Simulation summary

Within r2SCAN+rVV10, HfO₂ (polar orthorhombic, No. 29) doped with Si and Sn on 3.12% and 3.12% of the cation sites respectively (relaxed lattice parameters and positions (zero stress), one Hf₃₀SiSnO₆₄ SQS, no configurational averaging) is found to have an effective coordination of O atoms of 3.3 and a mean interatomic distance from O to its bonded neighbors of 2.105 angstrom.
Within r2SCAN+rVV10, m-phase ZrO₂ (P21/c) containing yttrium at 3.12% and tantalum at 3.12% of all cations (relaxed lattice parameters and positions (zero stress), one Zr₃₀YTaO₆₄ SQS, no configurational averaging) is found to have an effective coordination of O atoms of 3.4 and a mean interatomic distance from O to its bonded neighbors of 2.141 angstrom.
Ga-doped tetragonal (P42/nmc) Hf₀.₅Zr₀.₅O₂ with Ga on 12.5% of cation sites and compensating vacancies on 3.12% of O sites (on a (111) polar-phase template at 0% epitaxial strain, in its own energetically favored orientation, one Hf₁₄Zr₁₄Ga₄O₆₂ quasirandom configuration) was studied in r2SCAN+rVV10 (remark: the tetragonal cell is distorted, and is tetragonal only on average), where its effective coordination of O atoms equals 3.2 and its mean interatomic distance from O to its bonded neighbors equals 2.106 angstrom.
Within r2SCAN+rVV10, Gd,Si-codoped polar orthorhombic (Pca2_1) HfO₂ with Gd on 12.5% and Si on 6.25% of the cation sites and compensating vacancies on 3.12% of the O sites (relaxed lattice parameters and positions (zero stress), one Hf₂₆Gd₄Si₂O₆₂ SQS, no configurational averaging) (remark: the polar phase is strongly distorted) is found to have an effective coordination of O atoms of 2.9 and a mean interatomic distance from O to its bonded neighbors of 2.065 angstrom.
Within r2SCAN+rVV10, Ge-doped m-Hf₀.₅Zr₀.₅O₂ (P21/c), 6.25 cat% Ge (on a (001) polar-phase template at 0% epitaxial strain, in its own energetically favored orientation, one Hf₁₅Zr₁₅Ge₂O₆₄ quasirandom configuration) is found to have an effective coordination of O atoms of 3.3 and a mean interatomic distance from O to its bonded neighbors of 2.117 angstrom.
polar orthorhombic (Pca21) Hf0.5Zr0.5O2 with Ti on 6.25% of the cation sites ((001) film at -2% biaxial strain, one quasi-random Hf15Zr15Ti2O64 cell) was studied in r2SCAN+rVV10, where its effective coordination of O atoms equals 3.4 and its mean interatomic distance from O to its bonded neighbors equals 2.111 angstrom.
La,Ge-codoped polar orthorhombic (Pca2_1) ZrO₂ with La on 12.5% and Ge on 6.25% of the cation sites and compensating vacancies on 3.12% of the O sites (relaxed lattice parameters and positions (zero stress), one Zr₂₆La₄Ge₂O₆₂ SQS, no configurational averaging) was studied in r2SCAN+rVV10 (remark: the polar phase is strongly distorted; a more distorted form of the stress-free polar phase is lower), where its effective coordination of O atoms equals 2.9 and its mean interatomic distance from O to its bonded neighbors equals 2.109 angstrom.
Ca-doped monoclinic Hf₀.₅Zr₀.₅O₂ (P21/c) with Ca on 6.25% of cation sites and charge-compensating vacancies on 3.12% of O sites (on a (111) polar-phase template at +2% epitaxial strain, in its own energetically favored orientation, one Hf₁₅Zr₁₅Ca₂O₆₂ quasirandom configuration) was studied in r2SCAN+rVV10, where its effective coordination of O atoms equals 3.3 and its mean interatomic distance from O to its bonded neighbors equals 2.129 angstrom.